DFT results

When the (110) surface of Mg2C3 (Pnnm) (ending in Mg over C) is calculated with r²SCAN, the computed energy gap at the surface is 1.98 eV. We ran r²SCAN on the (101̄) surface of magnesium hafnium zirconium nitride Mg₃Hf₂ZrN₆ (C2/m) (Mg₃Hf₂ZrN₆-terminated, with Mg₃Hf₂ZrN₆ beneath) and found that its computed energy gap at the surface is 1.40 eV. When the (110) surface of Ruddlesden–Popper Ca₃Mn₂O₇ (Cmc2₁) (terminated by O (out of CaO), with Ca (out of CaO) and O beneath) is calculated with r²SCAN+U, the computed energy gap at the surface is 1.12 eV. We ran r²SCAN on the (011̄) surface of BaRh₂(P₂O₇)₂ (P1̄) (terminated by O (out of RhO), with Rh (out of RhO) and O beneath) and found that its computed energy gap at the surface is 0.80 eV.